Simulation summary

| formula | space group | method | V/N [Å^3/atom] |
|---|---|---|---|
| Hf2GaSb3 | P-4m2 | r²SCAN | 22.1 |
| Mg2Ag7 | Cmcm | r²SCAN | 17.5 |